DFT (r2SCAN) predicts that interstitial H next to interstitial H in hexagonal La2O3 in P-3m1 (charge 0, C2h symmetry, local vibrational mode: the highest of 4, mainly a stretch of H-H) has a mode kinetic energy fraction on one of the two defect H atoms of 0.50, a modal KE fraction on the other defect H of 0.50 and a vibration angle from the c-axis for the other defect H atom of 76 degrees. r²SCAN+rVV10 predicts that La/V co-doped tetragonal HfO₂ (P42/nmc) with 3.12% La and 3.12% V on the cation sites (stress-free, one quasi-random Hf30LaVO64 cell) (remark: not checked against measurements; the tetragonal cell is distorted, and is tetragonal only on average) has a mean high-frequency relative permittivity of 4.78. rev-vdW-DF2 with HSE06 band edges predicts that interstitial K (Kᵢ) in trigonal Te in P3₁21 (with the pure elements as reservoirs) (remark: an unsure finite-size correction; a lower state may be missing; not converged with the cell's size; not checked against measurements) has an energy of defect formation with the Fermi level at the gap centre of -0.14 eV and an energetically most favorable charge state, Fermi level halfway between VBM and CBM of 1 e. DFT (r2SCAN) predicts that a vacancy on the O sublattice neighboring C replacing O (V_O–C_O) in monoclinic HfO₂ (on the O site with 4 Hf neighbours at a mean 2.20 Å and the O site with 3 Hf neighbours at a mean 2.08 Å, net spin 1 μB at charge +3 and 0 μB at charge +2, in a metastable form at charge +3) (remark: it has rearranged away from the named sites; one charge is never the lowest (negative U); such energies were too low in their lab check) has a vertical transition energy for radiative electron capture, initial charge state +3 of 2.36 eV and an E_opt (vertical), electron photoionization to the conduction band from charge +2 of 4.29 eV.